With r2SCAN+rVV10, we obtain for the etch step (*NH)2(*O)SiF + HF(g) + H2O(g) → (*NH)(*O)SiF2 + *NH2 + H2O(g) (HF breaking the Si-N back bond, with H2O as the proton's relay) on a-Si2N2O slab carrying 1.7 NH2, 3.4 OH and 3.4 NH per nm² of surface (at the Si that starts bonded to F at 1.59, O at 1.64, N at 1.69 and N at 1.71 Å, whose 1.71 Å bond breaks, 1.18 nm² cell) (remark: one patch of a glass that a learned potential made; one site of one small amorphous model; the surface is metastable, as it has a lower form) a Hirshfeld charge on the reacting Si atom at the transition state of 0.51 e, a Hirshfeld charge on the reacting F atom at the transition state of -0.22 e and a Hirshfeld charge on the reacting O atom at the transition state of -0.13 e.